Calculated properties

Q: What does GGA-PBEsol give for Tl2SnPbBr6 [R3, #146]?
A: The C13 is 18.85 GPa, the C33 is 20.68 GPa, the C44 is 7.50 GPa, the ν_VRH is 0.405, the isotropic aggregate VP is 2.203 km/s and the aggregate shear-wave velocity VS is 0.881 km/s.

Task: estimate the GGA-PBEsol result for ScGaWO6 [P-31c].
Answer: C13 117.0 GPa, C33 250.4 GPa, C44 85.46 GPa, ν_VRH 0.299, isotropic aggregate VP 6.743 km/s and aggregate shear-wave velocity VS 3.607 km/s

Q: What does GGA-PBEsol give for LiRhTe2 [P-3m1, #164]?
A: The C13 is 35.14 GPa, the C33 is 49.71 GPa, the C44 is 35.93 GPa, the ν_VRH is 0.248, the isotropic aggregate VP is 3.698 km/s and the aggregate shear-wave velocity VS is 2.142 km/s.

Q: What does GGA-PBEsol give for CaPbSSe [R3m, #160]?
A: The C13 is 42.17 GPa, the C33 is 89.58 GPa, the C44 is 45.58 GPa, the ν_VRH is 0.260, the isotropic aggregate VP is 4.130 km/s and the aggregate shear-wave velocity VS is 2.351 km/s.